Calculated properties

crystal; space group; functional; remark; result
Cs3KSn4 intermetallic; #63; DFT-r2SCAN; -; "mass density 3.68 g/cm³; atomisation energy per atom 2.34 eV/atom"
Pb4SiO4Br4; #14; DFT-HSE06; -; calculated energy gap 4.0 eV
Ba2TeS3; #26; r2SCAN+rVV10; -; net magnetization 0.0 μ_B/atom
ThCr2Si2-type SrPd2Sb2; #139; DFT-r2SCAN; -; "mass density 7.59 g/cm³; energy above the convex hull of competing phases 12 meV per atom; atomisation energy per atom 3.83 eV/atom; density of states at the Fermi level 0.36 per eV per atom"
malayaite (CaSnSiO5); -; DFT-HSE06; -; calculated min. direct gap 5.43 eV
Ta5Al3C (tantalum aluminum carbide); #193; DFT-PBE; -; E_f -0.3 eV/atom
CaHf2N2Se2; R-3m; DFT-PBE; -; E_f -1.6 eV/atom
Cs2NaBiBr6; Fm-3m; DD-r2SCANH with spin-orbit coupling; -; Eg^dir − Eg (DD-r2SCANH) 0.31 eV
MnO (manganese oxide); #136; r2SCAN+U; -; "current spin polarization P (maximized over direction) 0.0 %; maximum altermagnetic spin splitting 0.00 eV; mean altermagnetic band splitting 0.000 eV; energy of the lowest non-altermagnetic order relative to the lowest altermagnetic order -3.6 meV per magnetic atom"
LiNi(SO4)F; #2; DFT-r2SCAN; -; net magnetization 0.0 μ_B/atom
Na2Hg3F12 (sodium mercury fluoride); #2; DFT-r2SCAN; the magnetic order is undecided; net magnetization 0.0 μ_B/atom
CsNaCu6S4; C2/m; DFT-r2SCAN; -; "mass density 5.13 g/cm³; energy above the convex hull of competing phases 45 meV per atom; atomisation energy per atom 3.62 eV/atom"
La8(CN2)11I2; Imm2; r2SCAN+rVV10; -; cell volume per atom 16 Å^3/atom
CrB3P5; #156; DFT-r2SCAN; -; "modulus of elasticity in shear 140 GPa; Young's modulus 326 GPa"
UB (uranium boride); #38; DFT-r2SCAN; -; net magnetization 0.1 μ_B/atom
BaSrHf2Te6 (barium strontium hafnium telluride); #31; r2SCAN with spin-orbit coupling; -; "valence-band-edge spin splitting calculated with r²SCAN 13 meV; αR (VBM, r2SCAN) 0.63 eV Å; uniaxial share of the spin texture around the valence band maximum, calculated with r2SCAN 100 %; r2SCAN overall share of valence-band-edge spins along a single axis 100 %; CB-edge spin splitting Δc from r2SCAN 18 meV"